CdPt₂Se₃ in P3̄m1 was studied in r2SCAN, where its shear modulus equals 28 GPa and its Young's modulus equals 75 GPa.
Within r2SCAN, Sc₂SnTe₄ in R3̄m is found to have a shear modulus of 14 GPa and a Young's modulus of 36 GPa.
Within r2SCAN+U, the (310) face of spinel ZnGa₂O₄ (remark: may be polar) is found to have a surface energy of 1.6 J/m².
Within HSE06+D3, BaCdSbF in P4/nmm is found to have a theoretical least direct gap of 0.87 eV, a theoretical band gap with spin-orbit coupling of 0.63 eV, a density of 6.59 g/cm³ and an energy above competing phases of -34 meV/atom.
Ti₇Te in Fm3̄m (face: (1 0 0)) was studied in PBEsol, where its share of the equilibrium shape on {100} equals 24.5 %.
Mo substituting for vanadium in MgV₂O₆ in C2/m was studied in r2SCAN, against HSE06's band edges, where its defect's donor level, below the conduction-band bottom equals 0.90 eV, its defect's deepest level, from the nearer band edge equals 0.90 eV, its peak of the defect's emission equals 2.87 eV and its defect's classical barrier to capture equals 4.56 eV.
Within r2SCAN, the (001) face of SrPbBr₂F₂ in P4mm is found to have a surface energy of 0.1 J/m².
The (101) face of RuIn₃₂As₇P₂₄ in P1 was studied in r2SCAN, where its surface energy equals 0.6 J/m².
Sn substituting for Sb in SbAsS₃ in Pnma was studied in r2SCAN+rVV10, against HSE06's band edges, where its defect's donor level, below the conduction-band bottom equals 1.33 eV, its defect's acceptor level, above the valence-band top equals 0.57 eV and its defect's deepest level, from the nearer band edge equals 0.57 eV.
Ba₂TiO₄ in P2₁/c was studied in r2SCAN+rVV10, where its net magnetic moment equals 0.0 μB per atom.
The (11-26) surface of Mg2RhCu3 in R-3m was studied in r2SCAN+rVV10, where its work function equals 4.1 eV.
Sc6Co16Si7 in Fm-3m was studied in r2SCAN, where its net magnetic moment equals 0.0 μB per atom.
Within r2SCAN, YCo(CN)₆ in P6₃/mmc is found to have a volume of 22 Å³ per atom.
Mg₃Pd₃Zn₂ in Immm was studied in r2SCAN, where its shear modulus equals 44 GPa and its Young's modulus equals 115 GPa.
A neutral missing O atom in ZrGe₂O₆ in C2/c was studied in r2SCAN, where its change of the net moment by a vacancy equals 0.00 μB.
Within RPBE, the (110) face of Fe₅Co₃ in Im3̄m is found to have an adsorption energy of H by RPBE of -0.49 eV.